Relaxed structures from a DFT study of interstitial Be at the As core of the 30° Shockley partial in GaAs (F-43m)

They can include metastable forms and reference structures, such as a clean host or a free molecule. Learned potentials proposed many of the starting structures, and made any amorphous part.

The defect in the dipole's cell (As288BeGa288, charge +2), relaxed in r2SCAN:
577
Lattice="21.4436 -19.6645 0.9696 20.3312 19.6645 -0.8532 0 0 16.0337" pbc="T T T"
As 12.495 9.439 -0.359
Ga 28.725 10.219 -0.287
As 17.201 6.125 -0.166
As 24.154 6.12 -0.152
Ga 19.535 6.948 -0.151
Ga 26.462 6.933 -0.206
Ga 12.522 6.99 -0.241
As 19.494 9.397 -0.161
As 26.428 9.385 -0.209
Ga 14.843 10.231 -0.217
Ga 21.816 10.208 -0.157
As 14.858 12.685 -0.204
Ga 24.119 13.474 -0.151
As 21.917 2.849 -0.071
Ga 17.284 3.672 -0.118
Ga 24.224 3.668 -0.098
As 21.808 12.661 -0.122
Ga 17.194 13.494 -0.129
As 24.137 15.929 -0.076
Ga 22.031 0.397 0.046
As 17.253 15.946 -0.046
Ga 19.584 16.778 -0.019
Ga 15.235 0.395 0.058
Ga 26.859 -2.855 0.236
As 12.989 -0.468 0.172
Ga 12.991 -2.942 0.297
As 31.643 -3.58 0.394
Ga 10.729 -6.313 0.47
Ga 31.62 -6.056 0.497
As 10.756 -3.899 0.478
As 8.392 -7.011 0.596
Ga 6.098 -2.909 0.721
Ga 34.001 -2.802 0.861
As 6.139 -0.431 0.861
Ga 3.898 0.438 0.965
As 41.225 -0.423 1.098
Ga 38.935 0.413 1.16
As 4.215 2.883 1.204
As 34.163 -0.363 1.278
Ga 6.569 3.68 1.278
As 6.634 6.14 1.358
Ga 34.489 3.747 1.505
As 34.527 6.189 1.536
Ga 8.945 6.964 1.621
Ga 11.333 10.275 1.632
As 11.432 2.798 1.692
As 32.191 2.994 1.674
As 13.704 6.125 1.746
Ga 29.91 6.992 1.671
As 29.892 9.432 1.694
As 9.579 -0.625 1.772
Ga 13.747 3.669 1.808
Ga 27.682 3.676 1.85
As 27.624 6.132 1.79
Ga 16.033 6.963 1.82
As 16.008 9.411 1.793
As 22.965 9.388 1.843
Ga 18.34 10.222 1.843
Ga 25.276 10.198 1.804
As 25.264 12.65 1.835
As 18.439 2.854 1.914
As 25.384 2.854 1.91
Ga 20.755 3.67 1.92
As 20.682 6.122 1.864
Ga 22.999 6.936 1.852
As 18.344 12.674 1.876
Ga 20.666 13.489 1.894
As 23.22 -0.42 2.049
As 30.042 -0.407 1.954
Ga 25.522 0.402 2.009
As 20.711 15.944 1.977
Ga 23.026 16.772 1.958
As 16.285 -0.419 2.122
Ga 11.763 0.374 2.094
Ga 18.585 0.404 2.073
As 18.73 -16.788 2.209
Ga 21.039 -15.956 2.176
As 21.043 -3.686 2.192
Ga 16.413 -2.876 2.221
Ga 23.355 -2.87 2.192
As 21.104 -13.502 2.252
Ga 16.497 -12.67 2.313
Ga 23.418 -12.679 2.263
As 16.5 -10.22 2.337
As 23.444 -10.225 2.289
Ga 18.807 -9.406 2.292
Ga 25.762 -9.405 2.334
As 18.787 -6.953 2.276
As 25.763 -6.952 2.306
Ga 21.098 -6.138 2.258
As 14.121 -3.71 2.317
As 28.051 -3.675 2.284
Ga 30.371 -2.817 2.32
Ga 14.156 -6.167 2.356
Ga 28.086 -6.128 2.378
Ga 9.554 -3.02 2.411
Ga 32.17 0.655 2.377
As 30.455 -10.243 2.474
Ga 11.876 -9.446 2.467
As 11.861 -7.001 2.496
As 32.795 -6.922 2.536
Ga 7.235 -6.208 2.615
As 7.25 -3.761 2.67
Ga 35.139 -6.139 2.761
As 35.192 -3.686 2.843
Ga 7.487 0.407 2.75
Ga 37.549 -2.885 2.938
As 2.832 -0.426 2.974
Ga 0.547 0.42 3.035
As 37.791 -0.434 3.146
Ga 35.508 0.369 3.243
As 7.788 2.823 3.262
As 35.617 2.857 3.46
Ga 10.152 3.578 3.61
As 10.174 6.067 3.597
Ga 33.379 6.987 3.561
Ga 31.086 3.845 3.689
As 31.051 6.26 3.68
Ga 12.497 6.951 3.712
As 12.499 9.417 3.653
Ga 28.738 10.218 3.718
As 14.929 2.852 3.848
As 28.843 2.86 3.842
As 17.196 6.127 3.831
Ga 26.468 6.944 3.799
As 19.495 9.396 3.847
As 26.434 9.396 3.797
Ga 14.834 10.235 3.784
As 14.85 12.692 3.808
As 21.92 2.852 3.934
Ga 17.26 3.673 3.895
Ga 24.224 3.669 3.908
As 24.161 6.122 3.854
Ga 19.522 6.943 3.861
Ga 21.816 10.211 3.851
As 21.819 12.666 3.885
Ga 17.185 13.495 3.884
Ga 24.133 13.483 3.857
As 24.18 15.943 3.929
Ga 22.065 0.402 4.043
Ga 28.914 0.381 3.98
As 17.236 15.948 3.974
Ga 19.564 16.777 3.995
As 19.77 -0.419 4.067
As 26.628 -0.422 4.057
Ga 15.06 0.404 4.092
As 22.183 -16.783 4.172
Ga 17.577 -15.962 4.231
Ga 24.507 -15.952 4.185
As 17.579 -3.692 4.221
As 24.53 -3.69 4.22
Ga 19.88 -2.871 4.187
As 12.736 -0.442 4.21
As 17.639 -13.504 4.3
As 24.586 -13.497 4.265
Ga 19.947 -12.682 4.265
Ga 26.911 -12.675 4.333
As 19.962 -10.226 4.293
As 26.947 -10.218 4.348
Ga 22.275 -9.408 4.29
As 15.327 -6.966 4.345
As 22.262 -6.955 4.272
Ga 17.63 -6.145 4.282
Ga 24.58 -6.141 4.295
Ga 12.94 -2.896 4.307
Ga 26.847 -2.865 4.253
As 13.049 -10.242 4.438
Ga 15.348 -9.415 4.353
As 29.299 -6.93 4.404
As 31.66 -3.578 4.398
Ga 29.275 -9.399 4.462
Ga 10.671 -6.15 4.488
Ga 31.627 -6.056 4.502
As 10.637 -3.667 4.501
As 8.384 -6.997 4.604
Ga 6.167 -2.91 4.721
As 6.412 -0.444 4.816
Ga 34.042 -2.839 4.854
Ga 4.085 0.413 4.936
Ga 32.257 0.65 4.86
As 41.153 -0.424 5.127
Ga 38.865 0.417 5.202
As 4.243 2.871 5.202
As 34.381 -0.429 5.274
Ga 6.582 3.678 5.259
As 6.642 6.139 5.364
Ga 34.511 3.752 5.484
As 34.535 6.193 5.544
As 32.229 2.974 5.638
Ga 8.97 6.945 5.553
Ga 11.326 10.273 5.624
As 11.383 2.782 5.703
As 13.682 6.116 5.735
Ga 29.904 7.001 5.71
As 29.89 9.439 5.714
Ga 13.719 3.653 5.811
Ga 27.673 3.681 5.828
As 27.617 6.136 5.799
Ga 16.016 6.946 5.815
As 16.004 9.401 5.792
Ga 18.334 10.215 5.846
Ga 25.274 10.193 5.813
As 25.258 12.643 5.849
As 30.244 -0.35 5.948
As 18.44 2.857 5.915
As 25.377 2.854 5.919
Ga 20.755 3.671 5.927
As 20.686 6.123 5.869
Ga 23 6.934 5.858
As 22.963 9.385 5.851
As 18.347 12.668 5.879
Ga 20.668 13.488 5.896
Ga 18.597 0.406 6.042
Ga 25.484 0.401 6.047
As 20.718 15.943 5.974
Ga 23.033 16.777 5.95
As 16.305 -0.423 6.063
As 23.193 -0.423 6.076
As 18.716 -16.785 6.221
Ga 21.029 -15.954 6.187
As 21.039 -3.687 6.207
Ga 16.411 -2.878 6.213
Ga 23.35 -2.872 6.204
As 21.103 -13.499 6.26
Ga 16.502 -12.666 6.32
Ga 23.42 -12.673 6.269
As 23.447 -10.219 6.297
Ga 18.808 -9.404 6.303
Ga 25.768 -9.4 6.34
As 18.785 -6.952 6.29
As 25.773 -6.945 6.313
Ga 14.16 -6.167 6.35
Ga 21.095 -6.139 6.27
As 14.119 -3.712 6.291
As 28.076 -3.66 6.287
Ga 30.4 -2.78 6.317
Ga 11.619 0.377 6.276
As 16.501 -10.216 6.351
Ga 11.876 -9.449 6.442
As 11.864 -7.006 6.438
Ga 28.1 -6.119 6.381
As 30.451 -10.251 6.488
As 32.791 -6.923 6.545
Ga 7.229 -6.221 6.633
Ga 9.521 -3.017 6.624
As 7.224 -3.779 6.714
Ga 35.133 -6.137 6.778
As 35.177 -3.682 6.879
As 2.869 -0.419 6.911
Ga 7.346 0.425 6.943
Ga 37.529 -2.873 6.958
Ga 0.579 0.421 6.99
As 37.708 -0.416 7.201
As 9.512 -0.62 7.253
Ga 35.412 0.446 7.334
As 7.749 2.849 7.281
As 35.601 2.903 7.481
Ga 10.128 3.598 7.607
As 10.164 6.078 7.597
Ga 33.372 6.992 7.567
Ga 31.087 3.726 7.675
As 31.07 6.179 7.677
Ga 12.49 6.955 7.695
As 12.499 9.42 7.651
Ga 28.724 10.218 7.73
As 14.95 2.851 7.842
As 28.815 2.884 7.839
As 17.202 6.134 7.83
Ga 26.46 6.933 7.812
As 26.428 9.384 7.807
Ga 14.837 10.23 7.78
As 14.859 12.684 7.811
Ga 29.001 0.44 7.912
As 21.915 2.85 7.944
Ga 17.267 3.684 7.896
Ga 24.223 3.668 7.918
As 24.152 6.12 7.866
Ga 19.526 6.946 7.865
As 19.494 9.397 7.853
Ga 21.813 10.208 7.859
As 21.808 12.661 7.894
Ga 17.194 13.495 7.884
Ga 24.118 13.473 7.866
As 24.136 15.928 7.94
As 26.701 -0.41 8.032
As 17.254 15.947 7.97
Ga 19.585 16.779 7.997
As 19.725 -0.417 8.082
Ga 15.215 0.409 8.07
Ga 22.028 0.398 8.063
As 22.189 -16.784 8.171
Ga 17.579 -15.958 8.247
Ga 24.512 -15.954 8.179
As 17.56 -3.686 8.231
As 24.54 -3.683 8.225
Ga 19.866 -2.869 8.196
As 12.969 -0.459 8.161
As 17.639 -13.501 8.31
As 24.584 -13.5 8.269
Ga 19.947 -12.681 8.274
Ga 26.911 -12.684 8.326
As 19.966 -10.225 8.301
Ga 22.278 -9.406 8.298
As 22.269 -6.953 8.279
Ga 17.617 -6.141 8.292
Ga 24.587 -6.135 8.3
Ga 12.985 -2.924 8.309
Ga 26.86 -2.857 8.251
As 13.028 -10.222 8.447
As 26.945 -10.225 8.356
Ga 15.335 -9.411 8.364
As 15.309 -6.956 8.358
As 29.294 -6.931 8.418
As 31.643 -3.58 8.41
Ga 29.27 -9.4 8.457
Ga 10.729 -6.313 8.487
Ga 31.621 -6.057 8.509
As 10.756 -3.901 8.493
As 8.392 -7.011 8.612
Ga 6.097 -2.91 8.733
Ga 34.001 -2.802 8.877
As 6.133 -0.433 8.869
Ga 3.896 0.438 8.98
As 41.225 -0.423 9.115
Ga 38.935 0.413 9.176
As 4.209 2.883 9.218
As 34.163 -0.363 9.295
Ga 6.56 3.681 9.266
As 6.622 6.14 9.391
Ga 34.49 3.747 9.522
Ga 8.939 6.971 9.501
As 34.527 6.189 9.552
Ga 11.331 10.275 9.619
As 11.431 2.806 9.665
As 32.191 2.995 9.691
As 13.704 6.127 9.714
Ga 29.91 6.993 9.688
As 29.892 9.433 9.711
As 9.577 -0.629 9.778
Ga 13.744 3.672 9.797
As 27.623 6.132 9.807
Ga 16.032 6.963 9.811
As 16.008 9.411 9.797
Ga 25.275 10.198 9.821
As 18.439 2.855 9.921
As 25.384 2.854 9.926
Ga 20.755 3.67 9.936
Ga 27.682 3.676 9.866
As 20.68 6.122 9.879
Ga 22.998 6.936 9.871
As 22.964 9.387 9.859
Ga 18.339 10.221 9.853
As 25.264 12.65 9.851
As 18.344 12.674 9.891
Ga 20.666 13.489 9.909
As 30.043 -0.407 9.971
Ga 25.522 0.401 10.025
As 20.71 15.943 9.993
Ga 23.026 16.771 9.973
As 16.279 -0.418 10.129
As 23.22 -0.42 10.064
Ga 11.753 0.391 10.084
Ga 18.581 0.405 10.087
As 18.73 -16.788 10.226
Ga 21.038 -15.956 10.192
As 21.043 -3.686 10.207
Ga 16.41 -2.873 10.237
Ga 23.355 -2.87 10.208
As 21.103 -13.502 10.268
Ga 16.497 -12.67 10.329
Ga 23.416 -12.68 10.275
As 23.443 -10.225 10.305
Ga 18.808 -9.406 10.308
Ga 25.761 -9.404 10.344
As 18.788 -6.953 10.292
As 25.763 -6.952 10.322
Ga 21.098 -6.138 10.274
As 14.113 -3.695 10.333
As 28.051 -3.675 10.3
Ga 30.371 -2.817 10.335
As 16.501 -10.219 10.353
Ga 14.153 -6.157 10.375
Ga 28.085 -6.127 10.391
Ga 9.553 -3.021 10.422
Ga 32.171 0.655 10.393
As 30.449 -10.237 10.506
Ga 11.877 -9.446 10.484
As 11.861 -7 10.513
As 32.795 -6.922 10.551
Ga 7.235 -6.208 10.631
As 7.249 -3.761 10.684
Ga 35.139 -6.139 10.772
Ga 7.487 0.389 10.754
As 35.192 -3.686 10.859
Ga 37.549 -2.885 10.953
As 2.83 -0.427 10.99
Ga 0.546 0.42 11.052
As 37.791 -0.434 11.163
Ga 35.508 0.368 11.26
As 7.759 2.815 11.268
As 35.617 2.856 11.477
Ga 10.115 3.546 11.548
Ga 33.38 6.986 11.577
Ga 31.086 3.846 11.706
As 10.197 6.052 11.664
As 31.051 6.26 11.696
Ga 12.531 6.989 11.655
As 12.495 9.44 11.665
Ga 28.739 10.219 11.735
As 14.944 2.846 11.831
As 17.19 6.119 11.832
Ga 26.47 6.945 11.816
As 26.434 9.397 11.814
Ga 14.84 10.239 11.783
As 14.85 12.693 11.823
As 21.921 2.852 11.949
As 28.843 2.86 11.858
Ga 17.277 3.664 11.91
Ga 24.226 3.669 11.925
As 24.162 6.123 11.871
Ga 19.526 6.945 11.879
As 19.494 9.396 11.86
Ga 21.817 10.211 11.868
As 21.819 12.666 11.901
Ga 17.187 13.495 11.898
Ga 24.134 13.483 11.873
As 24.18 15.943 11.946
Ga 28.914 0.381 11.997
As 17.236 15.947 11.991
Ga 19.564 16.776 12.011
As 19.771 -0.42 12.079
As 26.628 -0.421 12.073
Ga 15.071 0.398 12.108
Ga 22.066 0.401 12.059
As 22.181 -16.783 12.19
Ga 17.577 -15.963 12.248
Ga 24.504 -15.951 12.199
As 17.579 -3.692 12.235
As 24.529 -3.69 12.236
Ga 19.881 -2.873 12.203
As 12.729 -0.414 12.216
As 17.638 -13.505 12.316
As 24.573 -13.497 12.285
Ga 19.945 -12.682 12.281
Ga 26.891 -12.668 12.342
As 19.962 -10.226 12.309
Ga 22.274 -9.407 12.306
As 22.262 -6.955 12.288
Ga 17.631 -6.146 12.298
Ga 24.579 -6.14 12.31
Ga 12.935 -2.886 12.331
Ga 26.847 -2.864 12.269
As 26.939 -10.214 12.366
Ga 15.348 -9.415 12.369
As 15.327 -6.964 12.359
As 29.295 -6.923 12.424
As 31.66 -3.578 12.415
As 13.049 -10.242 12.455
Ga 29.262 -9.388 12.473
Ga 10.673 -6.152 12.504
Ga 31.625 -6.055 12.514
As 10.636 -3.665 12.514
As 8.385 -6.995 12.62
Ga 6.167 -2.912 12.736
As 6.41 -0.444 12.828
Ga 34.042 -2.84 12.87
Ga 32.257 0.65 12.877
Ga 4.082 0.41 12.952
As 41.153 -0.424 13.145
Ga 38.865 0.416 13.219
As 4.238 2.869 13.219
As 34.381 -0.43 13.291
Ga 6.575 3.673 13.269
As 6.615 6.133 13.378
Ga 34.511 3.752 13.501
As 34.535 6.192 13.561
Ga 8.91 6.983 13.564
Ga 11.325 10.281 13.642
As 11.374 2.85 13.684
As 32.229 2.974 13.655
Be 11.391 5.267 13.725
Ga 29.905 7.002 13.726
As 29.89 9.439 13.731
Ga 13.807 3.601 13.829
Ga 27.674 3.681 13.844
As 13.639 6.102 13.754
As 27.619 6.136 13.815
Ga 16.107 6.973 13.838
As 15.991 9.411 13.81
Ga 25.276 10.196 13.83
As 18.448 2.852 13.932
As 25.377 2.854 13.936
Ga 20.763 3.67 13.944
As 20.687 6.122 13.886
Ga 23.004 6.935 13.875
As 22.965 9.387 13.867
Ga 18.341 10.212 13.864
As 25.261 12.647 13.866
As 18.343 12.666 13.896
Ga 20.668 13.485 13.913
As 30.244 -0.349 13.965
As 20.717 15.941 13.991
Ga 23.032 16.776 13.967
As 16.311 -0.427 14.078
As 23.194 -0.423 14.092
Ga 18.606 0.4 14.059
Ga 25.485 0.401 14.064
As 18.715 -16.786 14.238
Ga 21.029 -15.954 14.205
As 21.04 -3.687 14.223
Ga 16.416 -2.884 14.229
Ga 23.351 -2.873 14.221
As 21.098 -13.499 14.279
Ga 16.503 -12.667 14.336
Ga 23.412 -12.671 14.289
As 23.443 -10.218 14.314
Ga 18.808 -9.405 14.32
As 18.786 -6.953 14.306
As 25.77 -6.942 14.331
Ga 21.096 -6.139 14.287
As 14.121 -3.711 14.307
As 28.074 -3.655 14.305
Ga 30.4 -2.78 14.334
Ga 11.641 0.312 14.32
As 16.502 -10.217 14.366
Ga 25.762 -9.396 14.358
Ga 14.161 -6.17 14.365
Ga 28.096 -6.112 14.4
As 30.447 -10.228 14.506
Ga 11.877 -9.45 14.459
As 11.865 -7.006 14.455
As 32.79 -6.919 14.563
Ga 9.53 -3.019 14.636
Ga 7.232 -6.216 14.651
As 7.228 -3.77 14.732
Ga 35.134 -6.137 14.795
As 35.177 -3.683 14.895
As 2.87 -0.42 14.93
Ga 37.529 -2.874 14.975
Ga 0.579 0.42 15.008
Ga 7.334 0.42 14.957
As 37.707 -0.416 15.219
As 9.51 -0.609 15.28
As 7.73 2.844 15.3
Ga 35.411 0.446 15.351
As 35.601 2.902 15.498
As 10.162 6.058 15.591
Ga 33.372 6.991 15.584
Ga 10.102 3.53 15.696
Ga 31.087 3.726 15.692
As 31.071 6.179 15.694
Ga 29.001 0.441 15.929
As 14.962 2.842 15.89
As 28.815 2.884 15.856
As 26.7 -0.409 16.05
As 19.728 -0.418 16.101
As 22.19 -16.784 16.189
Ga 24.513 -15.953 16.201
As 17.563 -3.688 16.248
As 24.54 -3.682 16.243
Ga 19.868 -2.871 16.213
Ga 17.578 -15.958 16.264
As 17.637 -13.501 16.328
As 24.58 -13.499 16.286
Ga 19.945 -12.68 16.293
As 19.965 -10.225 16.319
Ga 22.277 -9.405 16.317
As 22.268 -6.952 16.296
Ga 17.618 -6.143 16.309
Ga 24.585 -6.135 16.319
Ga 26.902 -12.679 16.352
As 26.941 -10.222 16.372
Ga 15.336 -9.415 16.379
As 15.312 -6.961 16.372
As 29.291 -6.927 16.434
As 13.028 -10.223 16.464
Ga 29.263 -9.393 16.484
